First-principles data

SevenNet-l3i5 (machine-learned potential) predicts that AuHf2Ru (space group Fm-3m) has a mean atomic volume of 18.5 A^3/atom. GGA-PBEsol gives Al2As2GaP (space group P3m1) (+2.4% biaxial strain in the (0001) plane) a mean atomic volume of 22.8 A^3/atom. GGA-PBEsol predicts that AlInSe3 (space group Cc) has a formation energy of -0.65 eV/atom. r²SCAN predicts that MgO6Sc2Si (space group R-3) has an effective mass of electrons of 1.87 m₀. GGA-PBEsol predicts that CdN2Si (space group I-42d) (at 20 GPa) (remark: doubtful: two programs disagree under PBEsol) has an optical anisotropy Δn (ne − no) of -0.064. DSH gives MgAl2O4 spinel (space group Fd-3m) (-2% biaxial strain in the (110) plane) a computed direct band gap of 9.198 eV. LDA (VWN) predicts that Be2HgTe4Zn (space group Pmm2) has a computed band gap of 0.91 eV. MACE-MPA-0 (machine-learned potential) predicts that delta-Pd2Al3 (space group P-3m1) has a mean atomic volume of 16.2 A^3/atom. r²SCAN0+SOC predicts that BaHgP2Sr (space group Cmc2_1) has a computed band gap of 1.81 eV. r²SCAN gives AgAlS4Sn (space group I-4) (on the lattice of AgAlSnSe4) a mean NN distance of 2.369 Å and an average S-site bond length (3 nearest neighbors) of 2.468 Å. r²SCAN predicts that GaAsTe2 (space group R-3m) has a mass density of 6.371 g/cc, a mean NN distance of 2.955 Å, a unit cell dimension a of 4.188 Å, a unit-cell edge length c of 20.59 Å and an average As-site bond length (6 nearest neighbors) of 2.945 Å. GGA-PBEsol predicts that AlC2Nb4Si (space group P-6m2) has a lowest Γ-point phonon frequency excluding acoustic modes (imaginary reported as negative) of 96.30 1/cm, a phonon-limited in-plane resistivity ρab at 300 K of 10.75 uOhm cm, a c-axis resistivity due to electron-phonon scattering at 300 K of 92.04 uOhm cm, an electron-phonon coupling parameter of 0.241 and an electronic mean free path at T = 300 K of 12.48 nm.